First-principles data

compound & space group & case & theory & remark & result \\
\hline
SnAg$_{4}$Au$_{4}$ & I4/mmm, #139 & neutral vacancy on the silver sublattice (VAg), pure-element reservoirs, 27-atom supercell & PET-OMAD-S (machine-learned potential) & - & E$_{form}$ 0.67 eV \\
HfCuZn & P-6m2 & (11-20) surface, 12.8 Å film & r2SCAN+SOC & - & E$_{surf}$ 1.95 J/m2 \\
B20 NiSi & P213 & - & LDA & - & electronic density of states near the Fermi level (within about 0.4 eV) 0.350 states/eV per atom \\
Ni$_{5}$Ir$_{3}$ & Cmmm, #65 & neutral vacancy on the iridium sublattice (VIr) (next to 2 Ir and 10 Ni), 32 atoms per supercell & vdW-DF-C09 & - & electronic density of states near the Fermi level (within about 0.4 eV) 1.618 states/eV per atom \\
Al$_{4}$Ga$_{3}$InCa$_{2}$ & P-4m2, #115 & neutral vacancy on the gallium sublattice (VGa) (4-fold site), pure-element reservoirs, 40-atom supercell & r2SCAN+D3(BJ) & - & E$_{form}$ 0.79 eV \\
Al$_{3}$NiCo$_{2}$ & P3m1, #156 & - & GGA-PBEsol & - & S-wave velocity of the polycrystalline material 3.337 km/s; θ$_{D}$^el 480.4 K \\
In2SnTeO8 & Cmmm & - & r²SCAN & - & a-axis length 6.654 Å; b-axis length 6.954 Å; unit cell dimension c 6.426 Å; crystal density 6.746 g/cm³; mean NN distance 1.973 Å; shortest interatomic distance d$_{min}$ 1.915 Å \\
AlAgSiTe$_{3}$Se & P1, #1 & - & HSE & - & volume per atom 29.6 Å^3/atom \\
ZnAu$_{11}$Ba & C2/m, #12 & indium incorporated on the gold sublattice (InAu) (next to 8 Au and 2 Zn), doped with 9.09% indium & HSE & - & electronic density of states near the Fermi level (within about 0.4 eV) 0.215 states/eV per atom \\
ZnCo$_{4}$ & I4/m, #87 & (110) surface, 11.8 Å thin film & HSE & doubtful: the run may have ended in a false, metastable or unconverged electronic or spin state & electronic density of states near the Fermi level (within about 0.2 eV) 0.194 states/eV per atom; electron spin polarization in an energy window around E$_{F}$ 6.97 %; maximum atom-resolved spin moment 2.150 Bohr magnetons \\
A15 Cr$_{3}$Ge & - & cadmium incorporated on the germanium sublattice (CdGe), 1 in every 8 substituted & TM & - & electronic density of states near the Fermi level (within about 0.4 eV) 0.753 states/eV per atom \\
Ca$_{6}$Ba & R-3, #148 & (10-10) surface, 9.5 Å thin film & optB86b-vdW & - & electronic density of states near the Fermi level (within about 0.2 eV) 1.634 states/eV per atom \\